First-principles data

Compound & Symmetry & Case & Theory & Remark & Result \\
\hline
amorphous Ga-Zn-O with Ga:Zn = 5:1 & - & O atom (bonded to 3 Ga; 2.38 Å from the defect) at interstitial H (charge -1; as H on metal; nearest metals Ga at 1.7 Å, Ga at 1.9 Å, Ga at 2.7 Å, Ga at 3.3 Å and Ga at 3.4 Å) & r²SCAN & such values missed their lab check; a learned potential made the glass; usually not the lowest form at this charge & quadrupole coupling C_Q of ¹⁷O 5.55 MHz; field-gradient asymmetry η 0.43 \\
cleavage of adsorbed RuF₅ to adsorbed RuF₄ plus adsorbed F on Ru/Si-terminated CsCl-type RuSi(110) precovered to 7.2 CH₃ per nm² & - & simulation cell of 0.97 nm² in the surface plane & optB88-vdW//rev-vdW-DF2 & the same calculation in rev-vdW-DF2 missed its lab check on clean surfaces' barriers; the surface itself rearranges; the layer rearranges into a higher form than its reference, and a lower one may exist; the saddle has no imaginary mode on a rigid slab; the saddle is mainly another motion than the bond's breaking & activation barrier from the adsorbed reactant 0.52 eV \\
OH adlayer on Al-terminated D0₂₃ ZrAl₃(110) & - & simulation cell of 1.47 nm² in the surface plane & rev-vdW-DF2 & not checked against measurements; the surface itself rearranges; at best metastable in rev-vdW-DF2; lies above a mixture of thinner and denser layers in rev-vdW-DF2; may be far too high, as forms that rebuild the surface were set aside & mean formation energy per adsorbate (18.4 per nm², against H2O(g) and H2(g)) -1.28 eV \\
amorphous Ga2O3 & - & Ga atom (bonded to 4 O; 2.55 Å from the defect) at an O vacancy (charge +2; the missing O was bonded to 3 Ga; nearest metals Ga at 2.0 Å, Ga at 2.2 Å, Ga at 2.6 Å, Ga at 3.1 Å and Ga at 3.4 Å) & HSE06 on r2SCAN geometries & such values missed their lab check; a learned potential made the glass & quadrupole coupling C_Q of ⁷¹Ga 33.7 MHz \\
single oxygen vacancy near the interface between (100)-oriented orthorhombic HfO₂ and the amorphous Al₂O₃ beneath it & - & site 0.1 Å inside orthorhombic HfO₂, counted from interface 2, coordinated to 1 Al and 2 Hf & HSE & one site in one model; this method missed its lab check; includes rebonding & mass-weighted displacement ΔQ between the charge states (+2/0) 11.7 amu^½ Å \\
a-InGaZnO₄ model prepared by cooling at 270 K/ps & - & Zn atom (bonded to 4 O; to 3 O without the defect; 3.04 Å from the defect) at an O vacancy with one H 3.0 Å away (charge -1; as H on metal; the missing O was bonded to 1 In, 1 Ga and 1 Zn; the metals nearest to the vacant site are Zn at 1.6 Å, In at 2.0 Å, Ga at 2.5 Å, Zn at 3.1 Å and Zn at 3.5 Å) & LAK on r2SCAN geometries & such values missed their lab check; a learned potential made the glass; it may ionize in a larger cell; metals trap two of the electrons, and in HSE06 such forms are almost never as stable as charge +1; includes a lasting rearrangement of the glass & quadrupole coupling C_Q of ⁶⁷Zn 15.6 MHz \\
a single Ag adatom on Cu(100) under 1.5% of biaxial compression & - & - & GGA-PBEsol & not checked against measurements & hopping diffusion barrier in the easiest direction 0.425 eV \\
the aqueous cleavage of the Si-O bond of Si(CH3)(OH)2-OSi(OH)3 (a cluster model of a low-k organosilicate) by HO2⁻ (keeping its O-O bond) & - & 3 further explicit waters, etchant at 1 mol/L, associative path & ωB97M-V/SMD//B3LYP-D4 & this method missed its lab check; the change with temperature is unreliable & Gibbs energy barrier at 80 °C (largest rise from the reactants or any minimum reached first) 70.3 kJ/mol; log10 of the Eyring rate per bond in s⁻¹ (80 °C, 1 mol/L of etchant) 2.5 \\
C on Ga's site near the interface of SiO2 on the polar faces of GaN & - & 3.7 Å into the GaN from interface 1, the Ga face, (0001), of GaN against SiO2 & r²SCAN & one site in one model; one charge is only metastable; the same calculation in HSE06 missed its lab check & transition level above valence band of GaN (+2/+1) -0.14 eV; transition level above valence band of GaN (0/-1) 2.57 eV \\
gallium- and antimony-doped TiO₂ anatase (1 Ga and 1 Sb in place of titanium in 16 formula units) & - & most stable configuration found, stress-free, Pm symmetry & r2SCAN+rVV10 & not checked against measurements & mean bond length of Ti 1.946 Å; shortest bond of Ti 1.858 Å; effective coordination number of Ti 5.9; largest displacement of Ti from its ideal site 0.10 Å; mean bond length of Sb 1.966 Å; shortest bond of Sb 1.947 Å \\
Ti substituting for Al at the coincidence interface of Al3Sc(111) with Ta-terminated WC-type TaN(0001) & - & one solute atom per 0.87 nm², matched at 1:4 surface cells, rotated by 0°, TaN strained by -1.6% and -1.6% & RPBE & the same calculation in r2SCAN missed its lab check; an idealized interface, with no sites tried inside the TaN; the conductor would break within itself first & Rice-Wang change in the work of separation per solute atom (negative if embrittling) (solute on the TaN fracture surface) 0.53 eV \\
gaseous InHEt & - & name: ethylhydridoindium & G0W0@ωB97X-D3(BJ)//ωB97X-D3(BJ) & not checked against measurements & binding energy of occupied level 13 (counted from the highest, with levels of like energy grouped) 24.3 eV \\
α-Al₂O₃ & - & complex of Ga on the Al site and Mg on the Al site, charge 0, spin 1/2, about C1 symmetry, nucleus: O with 2 Al at 1.84 to 1.95 Å and 1 Mg at 2.02 Å, with the most spin & HSE & - & net p spin on the atom (in its PAW sphere) 0.586 electrons \\
interstitial O near the interface of amorphous SiO2 on amorphous InGaZnO4 (model 2) & - & 5.2 Å into the amorphous InGaZnO4 from interface 2, bonded to 1 O at charge +2, bonded to 1 Si + 2 Zn at charge -2 & HSE & one site in one model; its depth differs with its charge & net spin moment (charge state -2) 0.00 μB; length of the O atom's shortest bond, to Si (charge state -2) 1.613 Å; intrinsic atomic orbital (IAO) charge of the O atom (charge state -2) -1.14 e \\
cubic Al₃Sc & No. 221 & W randomly substituted for Al, 2.9 defects per 100 lattice sites, i.e. 4% of the Al sublattice, static lattice, directionally averaged & r2SCAN + Kubo-Greenwood on PBEsol geometries & - & residual resistivity 61.1 μΩ cm; residual resistivity per defect concentration 21 μΩ cm per % of sites \\
gaseous WBr5 & - & name: tungsten pentabromide & binary-encounter-Bethe (BEB) theory on Hartree-Fock orbitals with an ωB97M-V threshold & not checked against measurements; its ionization threshold is unsure & total electron-impact ionization cross section at 10 eV 0.134 Å²; total electron-impact ionization cross section at 12 eV 0.888 Å² \\